First-principles data

- InTeS (100) in No. 63, 7.8 Å thick film: HSE06 (remark: doubtful: it includes the strain energy of another functional's geometry) surface energy 0.58 J/m2
- Mg2AgGaS4 (100) in No. 121, 11.4 Å thick film: SevenNet-0 (machine-learned potential) surface energy 0.81 J/m2
- Ca4PdAu2Ag (11-20) in No. 166, 12.6 Å thick film: optPBE-vdW (remark: doubtful: it includes the strain energy of another functional's geometry) surface energy 0.73 J/m2
- Ru2CoNi2Al3 in R3m, (11-20) surface, 10.2 Å film: PBEsol surface energy 2.27 J/m2